NbRhCuIn (F-43m) was studied in DFT-PBEsol, where its lowest q = 0 optical phonon frequency ν<sub>opt</sub> (minus sign if imaginary) equals 116.6 cm^-1.

WTiSi<sub>2</sub> (Pmn2<sub>1</sub>) was studied in MACE-MPA-0 (machine-learned potential) (remark: doubtful: it relaxed to a cell whose proportions differ from the given one's by over 8%), where its lowest q = 0 optical phonon frequency ν<sub>opt</sub> (minus sign if imaginary) equals 103.0 cm^-1.

Within MACE-MPA-0 (machine-learned potential), TiCrIrZn (F-43m) is found to have a lowest q = 0 optical phonon frequency ν<sub>opt</sub> (minus sign if imaginary) of 164.6 cm^-1.

Within MACE-MPA-0+D3(BJ) (machine-learned potential), Cd<sub>3</sub>O<sub>2</sub>S (Cc) is found to have a lowest q = 0 optical phonon frequency ν<sub>opt</sub> (minus sign if imaginary) of 42.13 cm^-1.

Within DFT-PBEsol, LiRuO<sub>3</sub> (R3c) is found to have a lowest q = 0 optical phonon frequency ν<sub>opt</sub> (minus sign if imaginary) of 169.3 cm^-1.

BaMoFeP<sub>2</sub> (I-4m2) was studied in SevenNet-l3i5 (machine-learned potential), where its lowest q = 0 optical phonon frequency ν<sub>opt</sub> (minus sign if imaginary) equals 72.17 cm^-1.

Within DFT-r2SCAN, FePt<sub>2</sub>Ga (I4/mmm) is found to have a lowest q = 0 optical phonon frequency ν<sub>opt</sub> (minus sign if imaginary) of 83.39 cm^-1.

HfAgZn (P-62m) was studied in DFT-r2SCAN, where its lowest q = 0 optical phonon frequency ν<sub>opt</sub> (minus sign if imaginary) equals 60.12 cm^-1.

In3BiTe4 (I4/mmm) was studied in DFT-PBEsol, where its lowest q = 0 optical phonon frequency ν<sub>opt</sub> (minus sign if imaginary) equals 31.79 cm^-1.

Within EAM (force field), Ta<sub>8</sub>W (I4/mmm) is found to have a lowest q = 0 optical phonon frequency ν<sub>opt</sub> (minus sign if imaginary) of 68.17 cm^-1.

Within DFT-PBEsol, MgSc<sub>2</sub>Co (P4/mmm) is found to have a lowest q = 0 optical phonon frequency ν<sub>opt</sub> (minus sign if imaginary) of 129.9 cm^-1.

SrPtO<sub>3</sub> (R-3) was studied in DFT-PBEsol, where its lowest q = 0 optical phonon frequency ν<sub>opt</sub> (minus sign if imaginary) equals 132.6 cm^-1.

Within DFT-PBEsol, IrNi<sub>3</sub>CuAl<sub>5</sub> (P4mm) is found to have a lowest q = 0 optical phonon frequency ν<sub>opt</sub> (minus sign if imaginary) of 78.05 cm^-1.

Hf<sub>4</sub>CuGa (P4/mcc) was studied in DFT-PBEsol, where its lowest q = 0 optical phonon frequency ν<sub>opt</sub> (minus sign if imaginary) equals 71.05 cm^-1.

BaPd<sub>2</sub>Ga (Pmmn) was studied in SevenNet-l3i5 (machine-learned potential), where its lowest q = 0 optical phonon frequency ν<sub>opt</sub> (minus sign if imaginary) equals 41.78 cm^-1.

Ti2CoGa3 (P63/mmc) was studied in PET-OMat-S (machine-learned potential), where its lowest q = 0 optical phonon frequency ν<sub>opt</sub> (minus sign if imaginary) equals 78.72 cm^-1.

Within DFT-PBEsol, MgYSn<sub>2</sub> (I4/mmm) is found to have a lowest q = 0 optical phonon frequency ν<sub>opt</sub> (minus sign if imaginary) of 103.5 cm^-1.

Within DFT-r2SCAN, Hf<sub>2</sub>Co<sub>3</sub>Al (P6<sub>3</sub>/mmc) is found to have a lowest q = 0 optical phonon frequency ν<sub>opt</sub> (minus sign if imaginary) of 55.44 cm^-1.

Within MACE-MPA-0 (machine-learned potential), Sr<sub>2</sub>Ca<sub>4</sub>La (P3m1) is found to have a lowest q = 0 optical phonon frequency ν<sub>opt</sub> (minus sign if imaginary) of 21.20 cm^-1.

IrCo4 (I4/m) was studied in DFT-PBEsol, where its lowest q = 0 optical phonon frequency ν<sub>opt</sub> (minus sign if imaginary) equals 157.2 cm^-1.

Ca<sub>3</sub>Pd<sub>4</sub>Sn<sub>2</sub> (C2/m) was studied in DFT-PBEsol, where its lowest q = 0 optical phonon frequency ν<sub>opt</sub> (minus sign if imaginary) equals 59.71 cm^-1.

Within DFT-PBEsol, AgInGeO<sub>4</sub> (I-4) is found to have a lowest q = 0 optical phonon frequency ν<sub>opt</sub> (minus sign if imaginary) of 45.08 cm^-1.

Ba3SrPt3 (R-3) was studied in DFT-PBEsol, where its lowest q = 0 optical phonon frequency ν<sub>opt</sub> (minus sign if imaginary) equals 42.09 cm^-1.

Within DFT-PBEsol, CrNbCN (R3m) is found to have a lowest q = 0 optical phonon frequency ν<sub>opt</sub> (minus sign if imaginary) of 189.9 cm^-1.